second transition state in the aqueous cleavage of the Si-N bond of Si(NH2)2F-NHSiH3 (a cluster model of silicon nitride) by F⁻, 6 further explicit waters, etchant at 1 mol/L, associative path; at this point: 2 H transfers by B3LYP-D4/C-PCM -> Si–N(leaving group) distance 1.769 Å, imaginary frequency (absolute value) 634 cm⁻¹
Y-doped polar orthorhombic Hf₀.₅Zr₀.₅O₂ (Pca2₁) with Y on 6.25% of cation sites and charge-compensating vacancies on 1.56% of O sites, +2% biaxially strained (001) film, disorder represented by a single Hf₁₅Zr₁₅Y₂O₆₃ SQS, concerted polarization flip via Pbcm as the oxygens pass between cations from one side of their plane to the other by HSE06 on r2SCAN+rVV10 geometries (remark: not checked against measurements) -> polarization switching barrier 188.9 meV per formula unit
anatase TiO2 with 1 Si for Ti in 8 formula units, (101) film at 0% biaxial strain, space group P-42m, the ideal anatase cell's axes, single domain at 0 K and fixed strain by r2SCAN+rVV10 with PBEsol's Born charges and ε∞ (remark: this method missed its lab check) -> effective dielectric constant perpendicular to the film plane over a ±1 MV/cm field range 40.3, field-induced polarization perpendicular to the film at 1 MV/cm, for the stiffer field polarity 3.46 μC/cm2, ESD (1 MV/cm, field normal to film, stiffer sense) 1.72 J/cm³
bixbyite In2O3 (Ia-3), Mg on In's site next to a vacancy of In, charge -1, spin 1/2, on the In site with 6 O at a mean 2.18 Å and the In site with 6 O at a mean 2.19 Å, about C1 symmetry, nucleus: In with 6 O at 2.14 to 2.42 Å, 3.28 Å from the atom with the most spin by HSE06 -> ¹¹⁵In nuclear quadrupole coupling constant 207 MHz, EFG asymmetry parameter η 0.42, net unpaired spin inside the atomic Voronoi polyhedron -0.001 electrons, spin-up minus spin-down s occupation in the atom's PAW sphere -0.001 electrons, local p-channel spin population (PAW-sphere projection) -0.001 electrons, Nd↑ − Nd↓ in the atom's PAW sphere 0.001 electrons
clean Si0.75Ge0.25(001)-2×1, band of the Si-Si stretch of SiH2 bonded to Si (one mode per cell) at the reacting site after the step Si2H6(g) → Si2H5* + H* (at the two atoms of one dimer (bare Si and bare Si)), 2.4 nm² surface cell by PBEsol (remark: not checked against measurements; the product may have lower forms; rough, from few k-points) -> in-plane IR intensity per cell (x + y) 11 km/mol
gas-phase reaction BH2OH → BHOH + H by a collision-limit estimate on r2SCAN-D4//PBE0-D3(BJ) with Lindemann falloff (remark: not checked against measurements) -> lg(k_upper / s⁻¹) at 300 °C, 100 Pa of N₂ -24.0
the product complex of the gas-phase silylation RhCl3 + Si2H6 → Rh(SiH3)Cl2 + SiH3Cl, singlet by ωB97X-D3(BJ) -> r(Rh–Si) for the extra bond linking the two reactants 2.18 Å, MBO(Rh–Si) for the additional bond between reactants 1 and 2 0.86, r(Rh–H) for the extra bond linking the two reactants 1.74 Å, MBO(Rh–H) for the additional bond between reactants 1 and 2 0.35, sum of Hirshfeld atomic charges Σq over the fragment from reactant 1 -0.25 e
hydroxylated monoclinic HfO2(001), with 7.6 bridging OH per nm², after replacing 1.9 OH per nm² by Cl, reaction OH(surface) + HCl(g) → Cl(surface) + H2O(g), 1.05 nm² cell by rev-vdW-DF2//r2SCAN+rVV10 (remark: not checked against measurements) -> average ΔE of reaction over the coverage range from zero to the present coverage -0.02 eV, avg. reaction energy, initial coverage 0.9 nm⁻², final coverage as stated -0.12 eV
rutile GeO2 (P42/mnm), Hf on Ge's site, neutral, 1e20 defects/cm³ by r2SCAN + T-matrix and Boltzmann transport (remark: this method missed its lab check) -> average phonon-defect scattering rate at 1.5 THz due to force-constant changes only 0.24 ns⁻¹, average phonon-defect scattering rate at 2 THz due to force-constant changes only 0.95 ns⁻¹, average phonon-defect scattering rate at 3 THz due to force-constant changes only 82 ns⁻¹, average phonon-defect scattering rate at 4 THz due to force-constant changes only 27 ns⁻¹, average phonon-defect scattering rate at 6 THz due to force-constant changes only 50 ns⁻¹, average phonon-defect scattering rate at 8 THz due to force-constant changes only 56 ns⁻¹
magnesium at the Σ3 (111)[11̄0] symmetric tilt grain boundary in fcc aluminum, one impurity atom per 0.83 nm² by r2SCAN (remark: this method missed its lab check) -> energy change on moving the solute from a substitutional site in bulk Al to the most stable segregation site -0.03 eV
the reaction COH* → OH* + C* on Co(0001) by harmonic transition-state theory on rev-vdW-DF2 (remark: this method missed its lab check on barriers) -> log10(kf/s⁻¹) at 200 °C -3.4, log10(kf/s⁻¹) at 300 °C -0.7, log10(kf/s⁻¹) at 400 °C 1.3, base-10 logarithm of the per-site reverse rate constant in s⁻¹ at 300 °C and unit coverages -0.1
amorphous Al2O3 between Mo(110) electrodes with 6.2 more O per nm², O atom (bonded to 2 Al at 1.69 to 1.72 Å with an angle of 141°; 2.5 Å from the defect's centre; 2.6 Å into the amorphous Al2O3 from the electrode's outer plane) at a Mo vacancy (0.3 Å outside the electrode's outer plane) in a stack by LAK ΔSCF on r2SCAN geometries (remark: atoms' shifts narrowly missed their lab check; one small model of the interface; the stack has a lower, rebuilt form; the oxide's binding energies are probably too high) -> O 1s binding energy relative to the Fermi level, calibrated to one measured line 530.25 eV
rutile TiO₂ with 2 Lu_Ti and 1 V_O per 8-f.u. cell, lowest-energy config. found, zero-stress cell, s.g. Imm2, ideal-rutile axes a ≤ b, monodomain, const. strain, 0 K by LDA (remark: the same calculation in r2SCAN+rVV10 missed its lab check; undoped rutile TiO2 comes out much too soft) -> c-axis large-signal dielectric constant κ for a ±1 MV/cm field swing 36.1, induced polarization along c at 1 MV/cm 3.11 μC/cm2, energy stored per unit volume in a 1 MV/cm field parallel to c 1.55 J/cm³
pristine surface of amorphous InGaZnO₄, surface Ga atom (bonded to 4 O, and to N of the adsorbate; 2.0 Å below the adsorbate-free surface's top heavy atom) beside intact adsorbed In(NMe2)3, surface coverage 0.86 nm⁻² by r2SCAN+rVV10 (remark: one small patch, and a learned potential made the glass) -> minimum Ga–O bond length 1.83 Å, longest Ga–O bond length 2.03 Å, surface–adsorbate Ga–N bond length 2.12 Å
Si-substituted wurtzite Al₀.₇₅Sc₀.₂₅N (cation-site fraction 6.25%) with compensating cation vacancies (cation-site fraction 2.08%), stress-free, single Al₃₂Sc₁₂Si₃N₄₈ special quasirandom structure, collective polarization reversal through the hexagonal-BN-like intermediate by LDA (remark: not checked against measurements) -> polarization switching barrier 95.1 meV per formula unit, ΔE between final and initial polarization states, E_final − E_initial, with dopants kept on their original sites -1.6 meV per formula unit, c-axis spontaneous polarization, half the polarization change on switching 116.6 μC/cm2
CCHCHCHCCHCHC(ads) on O-precovered Rh(111) with an O areal density of 6.0 × 10^14 cm⁻², supercell area of 1.01 nm² by RPBE//rev-vdW-DF2 (remark: the same calculation in rev-vdW-DF2 missed its lab check on clean surfaces; the layer rearranges into a higher form than its reference, and a lower one may exist) -> ΔEf [CH₄(g)/H₂(g) reference] 12.69 eV, adsorption energy relative to that on the clean surface (positive = destabilized) 2.26 eV
third intermediate in the aqueous cleavage of the Si-N bond of Si(NH2)2(OH)-NHSiH3 (a cluster model of silicon nitride) by acid hydrolysis with H3O⁺, 3 further explicit waters, etchant at 1 mol/L, associative path; at this point: adduct by B3LYP-D4/C-PCM -> Si–N(leaving group) distance 1.773 Å
(La, Ti)-codoped ZrO₂ in the antipolar Pbca structure (12.5% and 6.25% cation substitution, respectively, with compensating vacancies at 3.12% of O sites), zero stress, one Zr₂₆La₄Ti₂O₆₂ special quasirandom structure (SQS) by r2SCAN+rVV10 -> O effective coordination number 3.2, mean bond length around O 2.135 Å
amorphous Si₅₂N₅₆H₁₆ (a model of Si-rich SiN:H at 13 at.% H concentration), reaction Si-Si + H2O → Si-OH + H-Si of one molecule with one Si-Si bond, at one 2.58 Å bond picked as typical, with the attacked Si bonded to 3 N and 1 Si, and the leaving Si to 3 N and 1 Si at angles of 100°, 117° and 123° to the bond, at the transition state by r2SCAN+rVV10 (remark: the glass is a bond-switching model; other bonds change too; the highest of 2 saddles) -> net atomic charge on the attacked Si (Bader) 2.71 e, Bader effective charge of the departing Si atom 2.47 e, partial charge (Bader) on the molecule's O -1.35 e, Bader charge q(H) of the transferred atom -0.07 e
Sc-doped tetragonal (P42/nmc) Hf₀.₅Zr₀.₅O₂ with Sc on 6.25% of cation sites and compensating vacancies on 1.56% of O sites, in-plane cell vectors of the polar phase's (111) plane scaled by 0% biaxial strain, own orientation of lowest energy, one special quasi-random Hf₁₅Zr₁₅Sc₂O₆₃ cell by PBEsol (remark: not checked against measurements) -> calculated energy gap (counting any defect levels) 4.08 eV
near-interfacial V_O in an amorphous HfO₂/In₂O₃ bilayer, both layers amorphous, site with 1 Hf and 3 In neighbors in amorphous In₂O₃, 1.3 Å away from interface 1 by HSE06 (remark: one site in one model) -> net spin magnetic moment in charge state 0 0.00 μB, minimum indium–indium separation across the vacancy in the 0 charge state 3.05 Å
H_i defect in amorphous In-Ga-Zn oxide, cation ratio In:Ga:Zn = 2:2:1, N = 168 atoms, sample 2 by r2SCAN + transition-state theory (remark: a learned potential made the glass; not checked against measurements) -> hydrogen/deuterium diffusion coefficient ratio, DH/DD, at 100 °C 3.3, hydrogen/deuterium diffusion coefficient ratio, DH/DD, at 200 °C 2.5, hydrogen/deuterium diffusion coefficient ratio, DH/DD, at 300 °C 2.1, hydrogen/deuterium diffusion coefficient ratio, DH/DD, at 400 °C 1.8
Si at the Ru(0001)/N-terminated wurtzite AlN(0001̄) coincidence interface, most stable site, solute coverage 1 atom per 0.76 nm², 4:3 coincidence cell, 30° rotation, AlN strained 0.5% and 0.5% by r2SCAN (remark: an idealized interface, with no sites tried inside the AlN) -> nearest Ru neighbour distance from the Si solute 2.42 Å, nearest N neighbour distance from the Si solute 3.01 Å, Bader charge of solute Si 0.76 e, V_Vor(Si solute) 13.4 Å3
surface-bound Al(C₂H₅)I on aluminum-terminated Al₃Ti(110) by rev-vdW-DF2 -> d(Al_ads–Ti_surf), shortest 2.68 Å, nearest-neighbour distance from adsorbate Al to surface Al 2.82 Å, d(I_ads–Al_surf), shortest 2.79 Å, adsorbate Al–C bond length 1.99 Å, maximum C–H bond distance in the adsorbate 1.11 Å, carbon–carbon bond length in the adsorbate 1.54 Å
amorphous SiO₂ surface bearing 4.1 OH groups per nm², reaction O-[C3H9Si]* + InMe3 → O-InMe2* + [C3H9Si]Me (InMe3 = trimethylindium) at a full inhibitor layer of (dimethylamino)trimethylsilane (bound by SiMe3(NMe2) + H* → SiC3H9* + C2H7N; 2.8 per nm²), surface cell area 1.45 nm² by r2SCAN+rVV10 (remark: not checked against measurements; one patch of a glass that a learned potential made; the slab has a lower form) -> transition-state energy relative to the separated reactants 1.55 eV, activation barrier relative to the adsorbed state 2.16 eV, reaction energy before product desorption, relative to the separated reactants -0.31 eV, ΔEr for non-interacting reactants going to non-interacting products -0.16 eV
W-doped Σ5 (210)[001] symmetric tilt grain boundary in fcc Ir, areal solute density 1.21 atoms/nm² by r2SCAN (remark: this method missed its lab check) -> solute segregation energy from its most stable site in bulk Ir to the most favourable segregation site (negative for exothermic segregation) -0.11 eV
Si0.5Ge0.5(100), with OH on each dimer's Si and H on its Ge, on alternate sides of the row, C atom (in C3H9Si; bonded to 3 H and Si; one of 3 alike) of the adsorbed product of the step O-H* + SiMe3(NMe2) → O-SiMe3* + HNMe2, coverage 0.82 per nm² by HSE06 ΔSCF on r2SCAN+rVV10 geometries (remark: not checked against measurements; one random arrangement of the alloy; the product may have lower forms) -> binding-energy offset of the C 1s XPS peak from that of C bonded to 3 H and one Si in gas-phase N-(trimethylsilyl)dimethylamine -0.99 eV
Ru (P63/mmc), jump of one solute Re atom into a neighboring Ru vacancy, 2.7 Å jump with fractional vector 1, 1, 0 by r2SCAN + a wind-force scattering model (remark: this method missed its lab check; its sign is often wrong in transition metals) -> K (= Z*w·ρ, j ∥ jump direction, negative along the electron flow) 184 uOhm cm
surface-bound MoF₃ on silicon-terminated Mo₃Si(110) by r2SCAN+rVV10//rev-vdW-DF2 (remark: the same calculation in rev-vdW-DF2 missed its lab check) -> adsorbate binding energy (negative = attractive) -3.64 eV, E_form (ref. Mo(s), HF(g), H₂(g)) -2.50 eV
gaseous Mg(OMe), name: methoxomagnesium by binary-encounter-Bethe (BEB) theory on Hartree-Fock orbitals with an ωB97M-V threshold (remark: not checked against measurements) -> Maxwellian electron-impact ionization rate coefficient at Te = 2 eV 8.5e-16 m³/s, Maxwellian electron-impact ionization rate coefficient at Te = 3 eV 4.2e-15 m³/s, Maxwellian electron-impact ionization rate coefficient at Te = 5 eV 1.8e-14 m³/s, Maxwellian electron-impact ionization rate coefficient at Te = 10 eV 6.9e-14 m³/s
hydrogen-terminated silicon (110) with one hydrogen atom on each outermost silicon atom, C atom (in C5H9O2; bonded to H and 2 C) of reacted acetylacetone (enol) (turned into C5H9O2 (with H from the slab, on Si)), surface coverage 0.80 nm⁻² by r2SCAN on r2SCAN+rVV10 geometries (remark: other products may be lower) -> ground-state QTAIM charge of C 0.12 e, C Bader charge (core-hole state, incl. hole charge) -1.22 e, screening electrons gained by the adsorbate with the core hole (Bader count, which overstates charge transfer) 0.12
gas-phase EI fragmentation HfOF₂ + e⁻ → [HfF₂]⁺ + O + 2e⁻ by r2SCAN-D4//ωB97X-D3(BJ) (remark: not checked against measurements) -> thermochemical threshold at 0 K 14.59 eV